r2SCAN predicts that a (001)-oriented MoW₃ surface (#123) (outermost layer WMo, subsurface 2 W and, on the other side, outermost layer 2 W, subsurface WMo) has an averaged surface energy E_surf of 4.19 J/m^2 and a directionally averaged mean tensile surface stress f of 2.6 N/m.

r2SCAN+U predicts that a (101̄0)-oriented Fe₄SrBaO₈ surface (#162) (outermost layer Fe₂O₃, subsurface Fe₂O₃ and, on the other side, outermost layer BaSrO₂, subsurface Fe₂O₃) has an averaged surface energy E_surf of 1.19 J/m^2, a filled surface-state level above Ev of 0.81 eV, a lowest empty surface level below the bottom of the conduction band of 0.62 eV and a directionally averaged mean tensile surface stress f of 0.6 N/m.

r2SCAN gives a (0001)-oriented EuC₆ surface (#194) (outermost layer 6 C, subsurface Eu and, on the other side, outermost layer Eu, subsurface 6 C) an averaged surface energy E_surf of 0.45 J/m^2 and a directionally averaged mean tensile surface stress f of 1.8 N/m.

r2SCAN predicts that a (110)-oriented AuCu₄Y surface (#216) (outermost layer 2 Cu, subsurface YCu₂Au and, on the other side, outermost layer YCu₂Au, subsurface 2 Cu) has an averaged surface energy E_surf of 1.63 J/m^2 and a directionally averaged mean tensile surface stress f of 1.3 N/m.

r2SCAN+rVV10 predicts that a (111̄)-oriented SnCdCu₂Te₃S surface (#8) (outermost layer Cu, subsurface Te and, on the other side, outermost layer Te, subsurface Sn) has an averaged surface energy E_surf of 0.56 J/m^2 and a directionally averaged mean tensile surface stress f of 0.5 N/m.

r2SCAN gives a (001)-oriented MAB phase AlMn₂B₂ surface (#65) (outermost layer AlB₂, subsurface 2 Mn and, on the other side, outermost layer 2 Mn, subsurface AlB₂) an averaged surface energy E_surf of 2.62 J/m^2 and a directionally averaged mean tensile surface stress f of 1.0 N/m.

r2SCAN gives a (112̄1)-oriented epsilon-Fe2N-type W₂C surface (outermost layer C, subsurface 3 W and, on the other side, outermost layer 3 W, subsurface 2 C) an averaged surface energy E_surf of 2.52 J/m^2 and a directionally averaged mean tensile surface stress f of 2.5 N/m.

r2SCAN gives a (001)-oriented chalcopyrite CuTlS₂ surface (outermost layer a half layer of TlCu, subsurface 2 S) an averaged surface energy E_surf of 0.49 J/m^2 and a directionally averaged mean tensile surface stress f of 0.5 N/m.